Computed values

| compound | space group | case | functional | remark | result | expt. |
|---|---|---|---|---|---|---|
| Rb$_2$PbCdBr$_4$Cl$_2$ | #14 | - | r2SCAN+rVV10 | - | volume 33 Å³/atom | - |
| MgSnVO$_3$F$_3$ | #4 | - | r2SCANh | the magnetic order is undecided | magnetic moment 0.2 μB/atom | - |
| In$_3$Ga$_3$TeSe$_5$Cl$_6$ | #1 | - | hybrid DFT (HSE06) | - | formation energy -0.9 eV/atom | - |
| HfTi$_2$Nb$_4$Mo | #12 | (010) facet | DFT (r2SCAN) | - | work function 4.5 eV | - |
| CuAu$_2$TaTe$_4$ | #112 | - | DFT (r2SCAN) | - | shear modulus 19 GPa; Young's modulus 47 GPa | - |
| wolframite-type FeVO4 | P2/c | start: r²SCAN | G0W0@r2SCAN | - | band gap by G0W0 from r2SCAN 2.14 eV; least direct gap within one spin by G0W0 from r2SCAN 2.24 eV; splitting of the conduction edge between the spins by G0W0 from r2SCAN 0.00 eV; splitting of the valence edge between the spins by G0W0 from r2SCAN 0.00 eV | FeVO4 (P-1): optical gap 2.1 eV |
| Be2SiSe4 | I-4 | - | DFT (r2SCAN) | - | formation energy -0.7 eV/atom | - |
| Ni$_3$CdZn$_2$Al$_{12}$ | #141 | (103) facet, no spin | DFT (r2SCAN) | - | surface energy 1.2 J/m2 | - |